{"formula": "perovskite-type Rh₃NdB", "xc": "DFT (PBEsol)", "remark": "doubtful", "density of states within about 0.2 eV of the Fermi level [states/eV per atom]": 1.668, "spin polarisation near the Fermi level [%]": 66.99}
{"formula": "RhIrMoW", "sg": "Pmmm", "xc": "rev-vdW-DF2", "density of states within about 0.2 eV of the Fermi level [states/eV per atom]": 0.476, "mean Fermi velocity [10⁵ m/s]": 7.049, "shear modulus (Hill average) [GPa]": 174.9, "Young's modulus (Hill average) [GPa]": 443.8, "Poisson's ratio (Hill average)": 0.269, "longitudinal speed of sound in a polycrystal [km/s]": 5.840}
{"formula": "CaLiGa3", "sg": "I-4m2", "case": "-3% uniaxial strain along [100]", "xc": "r2SCAN meta-GGA", "density of states within about 0.2 eV of the Fermi level [states/eV per atom]": 0.339, "energy relative to the unstrained cell [meV/atom]": 4.584, "uniaxial stress, positive in tension [GPa]": -2.271}
{"formula": "Hf₃C₂", "sg": "P3̄m1", "xc": "DFT (PBEsol)", "density of states within about 0.2 eV of the Fermi level [states/eV per atom]": 0.474, "shear modulus (Hill average) [GPa]": 72.72, "Young's modulus (Hill average) [GPa]": 190.9, "elastic constant C11 [GPa]": 363.5, "elastic constant C12 [GPa]": 108.6, "elastic constant C13 [GPa]": 78.12}
{"formula": "ordered Ge₀.₅Sn₀.₅P₀.₅As₀.₅", "sg": "I2₁2₁2₁", "xc": "r2SCAN meta-GGA", "density of states within about 0.2 eV of the Fermi level [states/eV per atom]": 0.266}
{"formula": "WSi", "sg": "P4/nmm", "xc": "SCAN", "density of states within about 0.2 eV of the Fermi level [states/eV per atom]": 0.234, "mean Fermi velocity [10⁵ m/s]": 4.762}
{"formula": "Sr2LaWO6", "sg": "C2/m", "case": "-1% biaxial strain in the (001) plane", "xc": "AM05", "density of states within about 0.2 eV of the Fermi level [states/eV per atom]": 0.408}
{"formula": "KPbTa2O6", "sg": "Fm-3m", "case": "+2% uniaxial strain along [110]", "xc": "r2SCAN meta-GGA", "density of states within about 0.2 eV of the Fermi level [states/eV per atom]": 0.238, "energy relative to the unstrained cell [meV/atom]": 3.400, "uniaxial stress, positive in tension [GPa]": 4.279}
{"formula": "AlScSi₂", "sg": "P3̄m1", "case": "on the lattice of LaAlSi2", "xc": "DFT (PBEsol)", "remark": "doubtful", "density of states within about 0.2 eV of the Fermi level [states/eV per atom]": 0.386}
{"formula": "Cr₂Nb₂Ti₃", "sg": "C2/m", "xc": "optB88-vdW", "density of states within about 0.2 eV of the Fermi level [states/eV per atom]": 1.371}
{"formula": "Cu₂YAl", "sg": "Fm3̄m", "xc": "OFR2", "density of states within about 0.2 eV of the Fermi level [states/eV per atom]": 0.374, "mean Fermi velocity [10⁵ m/s]": 6.249}
{"formula": "Y3Tl", "sg": "Pm-3m", "case": "+0.75% biaxial strain in the (111) plane", "xc": "DFT-LDA", "density of states within about 0.2 eV of the Fermi level [states/eV per atom]": 1.501, "mean Fermi velocity [10⁵ m/s]": 2.267, "energy relative to the unstrained cell [meV/atom]": 1.029, "mean in-plane stress, positive in tension [GPa]": 0.777}
{"formula": "W", "sg": "Fd3̄m", "case": "+1.5% biaxial strain in the (001) plane", "xc": "HSE06 hybrid DFT", "density of states within about 0.2 eV of the Fermi level [states/eV per atom]": 0.844}
{"formula": "Al₃Fe₄Mn", "sg": "P4/mmm", "case": "+2% uniaxial strain along [001]", "xc": "DFT (PBEsol)", "remark": "doubtful: the run may have ended in a false, metastable or unconverged electronic or spin state", "density of states within about 0.2 eV of the Fermi level [states/eV per atom]": 1.096, "spin polarisation near the Fermi level [%]": 18.23, "magnetocrystalline anisotropy (positive for an easy axis) [meV/atom]": 0.008, "magnetocrystalline anisotropy per volume (positive for an easy axis) [MJ/m³]": 0.110, "orbital moment of the most magnetic element [μB]": 0.016}
{"formula": "FeAgP", "sg": "P4/nmm", "case": "at 1.5 GPa", "xc": "HSE06 hybrid DFT", "density of states within about 0.2 eV of the Fermi level [states/eV per atom]": 0.167}
{"formula": "InPd₃", "sg": "Pm3̄m", "case": "+1.2% biaxial strain in the (110) plane", "xc": "HSE06 hybrid DFT", "density of states within about 0.2 eV of the Fermi level [states/eV per atom]": 0.419, "mean Fermi velocity [10⁵ m/s]": 6.451}
{"formula": "Zr3O", "sg": "P6322", "xc": "WC", "density of states within about 0.2 eV of the Fermi level [states/eV per atom]": 0.726}
{"formula": "NiCo₃Zr₂", "sg": "R3̄m", "case": "-0.75% biaxial strain in the (10-10) plane", "xc": "optB88-vdW", "density of states within about 0.2 eV of the Fermi level [states/eV per atom]": 1.218}
{"formula": "CuAuY₂", "sg": "Pmc2₁", "xc": "r2SCAN+D3(BJ)", "density of states within about 0.2 eV of the Fermi level [states/eV per atom]": 0.732}
{"formula": "AgNiBr₆", "sg": "C2/m", "case": "on the lattice of PdAgBr6", "xc": "r2SCAN+D3(BJ)", "density of states within about 0.2 eV of the Fermi level [states/eV per atom]": 0.653}
{"formula": "Hf5NbC3", "sg": "P31m", "xc": "SCAN+rVV10", "density of states within about 0.2 eV of the Fermi level [states/eV per atom]": 0.749}
{"formula": "Zn₄RuLu", "sg": "F4̄3m", "xc": "HSE06 hybrid DFT", "remark": "doubtful: the average over energy may be far from the value at the Fermi level itself, and can even change the other way", "density of states within about 0.2 eV of the Fermi level [states/eV per atom]": 0.369}
{"formula": "TaMo3", "sg": "Immm", "xc": "HSE03", "density of states within about 0.2 eV of the Fermi level [states/eV per atom]": 0.376}
{"formula": "LiCuPdLa", "sg": "R3m", "case": "+2.4% shear strain between [11-20] and [1-100]", "xc": "vdW-DF2", "density of states within about 0.2 eV of the Fermi level [states/eV per atom]": 0.494, "mean Fermi velocity [10⁵ m/s]": 4.295}